DFT results

Crystal & Symmetry & System & Functional & Remark & Result \\
\hline
TlAlTe2 & I4/mcm, tetragonal & - & G0W0 with spin-orbit coupling & - & computed bandgap 1.22 eV \\
IrIn2 & Fddd, orthorhombic & - & r2SCAN & - & imaginary part of the interband dielectric function averaged over 800–2500 nm 28.9; spectrally averaged (700–1350 nm) volume-normalised absorption of a small nanosphere in water 8.1 μm² per μm³; spectrally averaged (400–700 nm) volume-normalised absorption of a small nanosphere in water 18.4 μm² per μm³ \\
CaTi2Ge2O9 & R-3c, rhombohedral & - & PBEsol & - & G 58 GPa; Young modulus 152 GPa \\
delafossite copper(I) chromite & - & temperature: 300 & r²SCAN+U & - & Γ_4ph/Γ_total of heat-carrying phonons at room temperature (r2SCAN+U, BTE) 17.4 %; thermal-conductivity-weighted median phonon mean free path Λ_50 at room temperature (Boltzmann transport, r2SCAN with Hubbard U) 108.3 nm \\
RhBO3 & P63/m & - & r2SCAN & - & net magnetic moment μ 0.00 Bohr magnetons per atom \\
Ca2AuP & R-3m, rhombohedral & - & HSE06 & - & formation energy -0.94 eV per atom \\
Cu6CdZn5 & P-3m1, trigonal & - & r2SCAN & - & volume per atom 13.0 Å³ per atom \\
InGeAsSe & R3m, rhombohedral & temperature: 300, bands: hse06, carriers: electrons, doping: 19 & strained cells' levels (r²SCAN, without spin-orbit coupling) & - & deformation potential Ξ of the conduction band 2.5 eV \\
Sb4Te2Se & P-3m1, trigonal & - & r²SCAN+rVV10 & without spin-orbit coupling & computed bandgap 0.00 eV \\
ordered Hg0.5Cd0.5O & C2/m, monoclinic & - & HSE06 & - & computed bandgap 1.96 eV \\
Li3MgNiO2F3 & I4mm, tetragonal & - & r2SCAN & - & computed smallest valence-to-conduction band separation at the same k-point 2.83 eV \\
WMo2O6 & P321 & - & r²SCAN+U with independent particles and r²SCAN+U's gap & - & polarization-dependent absorption edge shift 0.02 eV; high-frequency dielectric constant ε_∞ in the independent-particle approximation 6.77; α(589 nm) 16.37 per μm; theoretical maximum solar cell efficiency for a film 30 nm thick 14.7 % \\
GeNbSbO6 & P3, trigonal & - & HSE06 & - & computed smallest valence-to-conduction band separation at the same k-point 3.25 eV \\
RbTlAl2O4 & R3, rhombohedral & - & Boltzmann equation in r²SCAN & - & wave-like tunneling fraction of the lattice thermal conductivity at room temperature calculated with r2SCAN 12 %; lattice thermal conductivity anisotropy ratio κ_max/κ_min at room temperature (BTE, r2SCAN) 1.35; lattice thermal conductivity along the least conductive direction at room temperature (BTE, r2SCAN) 2.86 W/(m·K); r2SCAN average phonon linewidth-to-frequency ratio at room temperature 3.1 %; Tr(κ_L)/3 at room temperature from DFT (r2SCAN) and the Boltzmann transport equation 3.20 W/(m·K) \\
Mg4Ti2Ta3N9 & P-3m1, trigonal & - & r²SCAN, for the best-conducting or the mean polarisation & above a zero of ε1 at 2.01 eV that is too damped to count & energy ħω_pl of the lowest plasma resonance (highest-conductivity or mean polarisation) 22.21 eV \\
FeCoGe4 & Cmmm & - & r2SCAN & - & net magnetic moment μ 0.17 Bohr magnetons per atom \\
Be2SnGeP4 & I-4, tetragonal & - & r2SCAN & - & density 3.71 g/cm³; energy above the convex hull of competing phases 15 meV atom⁻¹; atomization energy per atom 3.84 eV per atom \\
(110) Mg2InSbN4 surface & I-42m, tetragonal & - & r2SCAN & - & surface formation energy 2.06 J/m^2 \\
ZnBe3Se4 & I-42m & - & r²SCAN+rVV10 & - & G 48 GPa; Young modulus 120 GPa \\
LiTlS & P4/nmm & - & r2SCAN & - & bulk modulus 22 GPa \\
Na4Ga3Ti3O12Cl & P-43n, cubic & - & HSE06 & - & computed bandgap 6.05 eV \\
Cs2HgCdF6 & Fm-3m, cubic & gap: HSE06, wavelength: 589, thickness: 500 & r²SCAN with independent particles and HSE06's gap & - & polarization-dependent absorption edge shift 0.00 eV; α(589 nm) 0.00 per μm; theoretical maximum solar cell efficiency for a film 500 nm thick 0.0 %; high-frequency dielectric constant ε_∞ in the independent-particle approximation 2.61; Abbe number 48.8 \\
LiCu2Mn6Te9 & Cm & - & PBEsol & - & maximum magnetic moment on an individual atom 3.83 Bohr magnetons; saturation magnetic polarisation J_s 0.00 T; magnitude of the spin polarisation of the Fermi-level density of states 0.00 %; energy gain of the FM state over the most stable alternative spin configuration -29 meV per magnetic atom \\
Sr8Zr2Ta19Fe19Co2Sb21S8 & P3m1, trigonal & - & r2SCAN & - & formation energy -0.66 eV per atom \\